| compound | space group | functional | result |
|---|---|---|---|
| CrPt2Si3 | Pmc21 | DFT-r2SCAN | Fermi-level DOS projected onto Cr 3d orbitals (per eV per Cr atom) 0.26; Fermi-level DOS projected onto Pt 5d orbitals (per eV per Pt atom) 0.064; Fermi-level DOS projected onto Si 3p orbitals (per eV per Si atom) 0.075 |
| Ra4RhI4 | C2/m | r²SCAN+rVV10 | Fermi-level DOS projected onto Ra 6d orbitals (per eV per Ra atom) 0.41; Fermi-level DOS projected onto Rh 4d orbitals (per eV per Rh atom) 0.047; Fermi-level DOS projected onto I 5p orbitals (per eV per I atom) 0.031 |
| TaW8Mo3 | C2/m | DFT-r2SCAN | Fermi-level DOS projected onto Ta 5d orbitals (per eV per Ta atom) 0.30; Fermi-level DOS projected onto W 5d orbitals (per eV per W atom) 0.28; Fermi-level DOS projected onto Mo 4d orbitals (per eV per Mo atom) 0.31 |
| Mg7Ga2Al2 | C2/m | DFT-r2SCAN | Fermi-level DOS projected onto Ga 4s orbitals (per eV per Ga atom) 0.11; Fermi-level DOS projected onto Ga 4p orbitals (per eV per Ga atom) 0.34; Fermi-level DOS projected onto Al 3p orbitals (per eV per Al atom) 0.46 |
| Ca2MnIr4Ga3 | P-4m2 | DFT-r2SCAN | Fermi-level DOS projected onto Ca 3d orbitals (per eV per Ca atom) 0.12; Fermi-level DOS projected onto Mn 3d orbitals (per eV per Mn atom) 0.21; Fermi-level DOS projected onto Ir 5d orbitals (per eV per Ir atom) 0.41; Fermi-level DOS projected onto Ga 4s orbitals (per eV per Ga atom) 0.042; Fermi-level DOS projected onto Ga 4p orbitals (per eV per Ga atom) 0.23 |
| NiRu5Al6 | Immm | DFT-r2SCAN | Fermi-level DOS projected onto Ni 3d orbitals (per eV per Ni atom) 0.51; Fermi-level DOS projected onto Ru 4d orbitals (per eV per Ru atom) 1.22; Fermi-level DOS projected onto Al 3p orbitals (per eV per Al atom) 0.14 |
| Th5Os2Au2 | Cmce | DFT-r2SCAN | Fermi-level DOS projected onto Th 6d orbitals (per eV per Th atom) 0.81; Fermi-level DOS projected onto Th 5f orbitals (per eV per Th atom) 0.25; Fermi-level DOS projected onto Os 5d orbitals (per eV per Os atom) 0.26; Fermi-level DOS projected onto Au 5d orbitals (per eV per Au atom) 0.068 |
| Pd6CuSb | C2/m | DFT-r2SCAN | Fermi-level DOS projected onto Pd 4d orbitals (per eV per Pd atom) 0.35; Fermi-level DOS projected onto Cu 3d orbitals (per eV per Cu atom) 0.21; Fermi-level DOS projected onto Sb 5s orbitals (per eV per Sb atom) 0.075; Fermi-level DOS projected onto Sb 5p orbitals (per eV per Sb atom) 0.35 |
| BaAg2InSn | Imm2 | DFT-r2SCAN | Fermi-level DOS projected onto Ba 5d orbitals (per eV per Ba atom) 0.71; Fermi-level DOS projected onto Ag 4d orbitals (per eV per Ag atom) 0.039; Fermi-level DOS projected onto In 5s orbitals (per eV per In atom) 0.074; Fermi-level DOS projected onto In 5p orbitals (per eV per In atom) 0.28; Fermi-level DOS projected onto Sn 5s orbitals (per eV per Sn atom) 0.041; Fermi-level DOS projected onto Sn 5p orbitals (per eV per Sn atom) 0.51 |
| Ta3Zn4 | I4/mmm | DFT-r2SCAN | Fermi-level DOS projected onto Ta 5d orbitals (per eV per Ta atom) 0.69; Fermi-level DOS projected onto Zn 3d orbitals (per eV per Zn atom) 0.009 |
| Y8SnSb5 | I-4 | r²SCAN+rVV10 | Fermi-level DOS projected onto Y 4d orbitals (per eV per Y atom) 0.82; Fermi-level DOS projected onto Sn 5s orbitals (per eV per Sn atom) 0.007; Fermi-level DOS projected onto Sn 5p orbitals (per eV per Sn atom) 0.17; Fermi-level DOS projected onto Sb 5s orbitals (per eV per Sb atom) 0.006; Fermi-level DOS projected onto Sb 5p orbitals (per eV per Sb atom) 0.12 |
| TiVCr | Imma | DFT-r2SCAN | Fermi-level DOS projected onto Ti 3d orbitals (per eV per Ti atom) 1.50; Fermi-level DOS projected onto V 3d orbitals (per eV per V atom) 1.14; Fermi-level DOS projected onto Cr 3d orbitals (per eV per Cr atom) 0.75 |
| Pd4AuBi2 | C2/m | DFT-r2SCAN | Fermi-level DOS projected onto Pd 4d orbitals (per eV per Pd atom) 0.34; Fermi-level DOS projected onto Au 5d orbitals (per eV per Au atom) 0.091; Fermi-level DOS projected onto Bi 6s orbitals (per eV per Bi atom) 0.059; Fermi-level DOS projected onto Bi 6p orbitals (per eV per Bi atom) 0.55 |
| Ba4CaSn3O12 | Im-3m | DFT-r2SCAN | Fermi-level DOS projected onto Ba 5d orbitals (per eV per Ba atom) 0.043; Fermi-level DOS projected onto Ca 3d orbitals (per eV per Ca atom) 0.019; Fermi-level DOS projected onto Sn 5s orbitals (per eV per Sn atom) 0.001; Fermi-level DOS projected onto Sn 5p orbitals (per eV per Sn atom) 0.009; Fermi-level DOS projected onto O 2p orbitals (per eV per O atom) 0.79 |
| Ca3Pd7B2 | R-3m | DFT-r2SCAN | Fermi-level DOS projected onto Ca 3d orbitals (per eV per Ca atom) 0.14; Fermi-level DOS projected onto Pd 4d orbitals (per eV per Pd atom) 0.085; Fermi-level DOS projected onto B 2p orbitals (per eV per B atom) 0.24 |
| La6Ge2PTe3 | C2/m | r²SCAN+rVV10 | Fermi-level DOS projected onto Te 5p orbitals (per eV per Te atom) 0.047 |
| Ti2Rh2Zn | Immm | DFT-r2SCAN | Fermi-level DOS projected onto Ti 3d orbitals (per eV per Ti atom) 1.23; Fermi-level DOS projected onto Rh 4d orbitals (per eV per Rh atom) 0.28; Fermi-level DOS projected onto Zn 3d orbitals (per eV per Zn atom) 0.015 |
| Mg8CuAu2 | C2/m | DFT-r2SCAN | Fermi-level DOS projected onto Cu 3d orbitals (per eV per Cu atom) 0.039; Fermi-level DOS projected onto Au 5d orbitals (per eV per Au atom) 0.029 |
| Gd5Pb3 | P63/mcm | DFT-r2SCAN | Fermi-level DOS projected onto Gd 5d orbitals (per eV per Gd atom) 0.43; Fermi-level DOS projected onto Gd 4f orbitals (per eV per Gd atom) 0.004; Fermi-level DOS projected onto Pb 6s orbitals (per eV per Pb atom) 0.003; Fermi-level DOS projected onto Pb 6p orbitals (per eV per Pb atom) 0.056 |
| MnPd2Cu | Fm-3m | DFT-r2SCAN | Fermi-level DOS projected onto Mn 3d orbitals (per eV per Mn atom) 0.17; Fermi-level DOS projected onto Pd 4d orbitals (per eV per Pd atom) 0.069; Fermi-level DOS projected onto Cu 3d orbitals (per eV per Cu atom) 0.078 |
| Y3Rh9Si2Sb3 | P-62m | DFT-r2SCAN | Fermi-level DOS projected onto Y 4d orbitals (per eV per Y atom) 0.34; Fermi-level DOS projected onto Rh 4d orbitals (per eV per Rh atom) 0.39; Fermi-level DOS projected onto Si 3p orbitals (per eV per Si atom) 0.14; Fermi-level DOS projected onto Sb 5s orbitals (per eV per Sb atom) 0.081; Fermi-level DOS projected onto Sb 5p orbitals (per eV per Sb atom) 0.25 |
| CaYGa2 | P4/mmm | DFT-r2SCAN | Fermi-level DOS projected onto Ca 3d orbitals (per eV per Ca atom) 0.28; Fermi-level DOS projected onto Y 4d orbitals (per eV per Y atom) 0.78; Fermi-level DOS projected onto Ga 4s orbitals (per eV per Ga atom) 0.036; Fermi-level DOS projected onto Ga 4p orbitals (per eV per Ga atom) 0.36 |
| La2Au3SnGe4 | P-4m2 | DFT-r2SCAN | Fermi-level DOS projected onto Ge 4p orbitals (per eV per Ge atom) 0.36 |
| Ti2Mn | I4/mmm | DFT-r2SCAN | Fermi-level DOS projected onto Ti 3d orbitals (per eV per Ti atom) 0.54; Fermi-level DOS projected onto Mn 3d orbitals (per eV per Mn atom) 0.59 |
| Mg2Pd8As | P4/mmm | DFT-r2SCAN | Fermi-level DOS projected onto Pd 4d orbitals (per eV per Pd atom) 0.42; Fermi-level DOS projected onto As 4s orbitals (per eV per As atom) 0.076; Fermi-level DOS projected onto As 4p orbitals (per eV per As atom) 0.35 |
| Ta2FeCo | Amm2 | DFT-r2SCAN | Fermi-level DOS projected onto Ta 5d orbitals (per eV per Ta atom) 0.56; Fermi-level DOS projected onto Fe 3d orbitals (per eV per Fe atom) 0.69; Fermi-level DOS projected onto Co 3d orbitals (per eV per Co atom) 0.51 |
| Ti6RuTe2 | P-62m | DFT-r2SCAN | Fermi-level DOS projected onto Ti 3d orbitals (per eV per Ti atom) 1.10; Fermi-level DOS projected onto Ru 4d orbitals (per eV per Ru atom) 0.44; Fermi-level DOS projected onto Te 5s orbitals (per eV per Te atom) 0.007; Fermi-level DOS projected onto Te 5p orbitals (per eV per Te atom) 0.035 |
| Sc3MgNi4 | R-3m | DFT-r2SCAN | Fermi-level DOS projected onto Sc 3d orbitals (per eV per Sc atom) 0.56; Fermi-level DOS projected onto Ni 3d orbitals (per eV per Ni atom) 0.48 |
| Mg2Ni2PtZn5 | P4/mbm | DFT-r2SCAN | Fermi-level DOS projected onto Ni 3d orbitals (per eV per Ni atom) 0.41; Fermi-level DOS projected onto Pt 5d orbitals (per eV per Pt atom) 0.17; Fermi-level DOS projected onto Zn 3d orbitals (per eV per Zn atom) 0.007 |
| LaScAu4 | P4/mmm | DFT-r2SCAN | Fermi-level DOS projected onto La 5d orbitals (per eV per La atom) 0.65; Fermi-level DOS projected onto La 4f orbitals (per eV per La atom) 0.12; Fermi-level DOS projected onto Sc 3d orbitals (per eV per Sc atom) 0.73; Fermi-level DOS projected onto Au 5d orbitals (per eV per Au atom) 0.042 |
| Hf2Pd3Cu4 | C2/m | DFT-r2SCAN | Fermi-level DOS projected onto Hf 5d orbitals (per eV per Hf atom) 0.52; Fermi-level DOS projected onto Pd 4d orbitals (per eV per Pd atom) 0.14; Fermi-level DOS projected onto Cu 3d orbitals (per eV per Cu atom) 0.052 |
| YPtAl2 | Pnma | DFT-r2SCAN | Fermi-level DOS projected onto Y 4d orbitals (per eV per Y atom) 0.46; Fermi-level DOS projected onto Pt 5d orbitals (per eV per Pt atom) 0.12; Fermi-level DOS projected onto Al 3p orbitals (per eV per Al atom) 0.18 |